triclinic TaTe2O6Cl (space group P-1) / r²SCAN+rVV10 / volume: 16.7 Å3/atom
orthorhombic Ca3Li4Si4 (space group Immm) / r²SCAN+rVV10 / volume: 20.0 Å3/atom
orthorhombic Pt8Si (space group Cmmm) / r2SCAN meta-GGA / average 700–1350 nm optical absorption per particle volume for a small spherical nanoparticle in water: 3.0 μm² per μm³ / average 400–700 nm optical absorption per particle volume for a small spherical nanoparticle in water: 15.3 μm² per μm³
Sb4O5 (space group P3m1) / an independent-particle absorption spectrum (r²SCAN, shifted to HSE06's gap) / Δn at 589 nm: 0.003 / RI at 589 nm: 2.29 / calculated optical absorption edge minus bandgap: 0.20 eV
La3Th5P8 (space group C2/m) / PBEsol, Reuss's bound at 300 K / PBEsol Reuss bulk modulus K_R at 300 K: 101.2 GPa
CaMgCd (space group Imma) / DFT (PBEsol) / volume: 25.4 Å3/atom
tetragonal CdLi2GeS4 (space group I-4) / r²SCAN, static, by perturbation theory / powder-averaged static SHG coefficient: 9.48 pm/V / maximum static SHG coefficient for parallel polarizations: 12.95 pm/V
Sc2HfSnB (space group P4/mmm) / r2SCAN meta-GGA / ρ: 6.74 g/cm³ / energy above the convex hull of competing phases: 109 meV/atom / cohesive energy E_c: 5.39 eV/atom / D(E_F): 0.40 per eV per atom
MnP-type rhodium silicide / r2SCAN meta-GGA / magnetic moment: 0.00 Bohr magnetons per atom
cubic Pd6Ca5Ge6 (space group Im-3m), temperature: 1200 / PET-MAD, by classical dynamics at 300 K / linear thermal expansion coefficient at 300 K from molecular dynamics with a universal interatomic potential: 14.9 ppm/K
tetragonal barium hydride iodide (space group P4/nmm) / r2SCAN meta-GGA / ε_s: 9.6
monoclinic Na2KPO4 (space group P2_1/m) / r²SCAN+rVV10 / frequency of the softest optical mode at the Brillouin-zone center: -34 cm^-1 / highest phonon frequency at Γ with the non-analytical term correction: 1145 cm^-1
trigonal rubidium hexabromostannate (space group P-3m1) / r²SCAN+rVV10 / magnetic moment: 0.00 Bohr magnetons per atom
tetragonal Zr2PbGeO8 (space group I-42m) / r2SCAN meta-GGA / formation enthalpy: -2.53 eV/atom
hexagonal ReZr6Te2 (space group P-62m) / r2SCAN meta-GGA / formation enthalpy: -0.56 eV/atom
rhombohedral TaAs2S2 (space group R3m) / linear response in PBEsol / electron-phonon coupling constant: 0.82